Calculated properties

| crystal | case | functional | remark | result |
|---|---|---|---|---|
| molybdenum disulfide | Mo PKA, 2H polytype, bonded to 6 S, 150-atom supercell at 0 K, r2SCAN+rVV10 lattice, recoil along [-1 0.52 0.48 0.11], 36° off a bond direction, passing 0.9 Å from the Mo atom 3.0 Å ahead, single trajectory at 32.6 eV recoil | PBEsol on r2SCAN geometries | not checked against measurements | maximum potential energy along the trajectory relative to the perfect crystal 22.88 eV |
| tungsten diselenide | W PKA, 2H polytype, bonded to 6 Se, 150-atom supercell at 0 K, r2SCAN+rVV10 lattice, recoil along [-1 0.52 0.48 0.11], 36° off a bond direction, passing 0.9 Å from the W atom 3.2 Å ahead, single trajectory at 51.4 eV recoil | r2SCAN molecular dynamics | - | PE at 9.07 fs, referenced to the perfect lattice 4.73 eV; PE at 12.32 fs, referenced to the perfect lattice 8.14 eV; PE at 19.32 fs, referenced to the perfect lattice 13.38 eV; PE at 27.46 fs, referenced to the perfect lattice 18.36 eV; PE at 43.53 fs, referenced to the perfect lattice 16.27 eV; PE at 62.25 fs, referenced to the perfect lattice 24.09 eV |
| disilicon dinitride oxide | N PKA, sinoite structure with c < b < a, coordination 3 Si, 200-atom supercell at 0 K, recoil ≈3° away from [-100], 76° from the nearest bond vector, path missing the N atom 3.9 Å ahead by 0.2 Å, one trajectory with a 18.8 eV recoil | HSE06 on r2SCAN geometries | not checked against measurements | maximum potential energy along the trajectory relative to the perfect crystal 17.60 eV |
| InGaAs2 | recoiling As atom, CuAu-ordered zinc blende structure, bonded to 2 Ga and 2 In, 144-atom cell at 0 K, kicked along [-1 0.25 0.08], 41° from pointing at a bonded neighbour, on a line that passes 1.6 Å from the Ga atom 1.9 Å ahead, one trajectory after a recoil of 17.2 eV | RPBE on r2SCAN geometries | not checked against measurements | maximum potential energy along the trajectory relative to the perfect crystal 12.28 eV |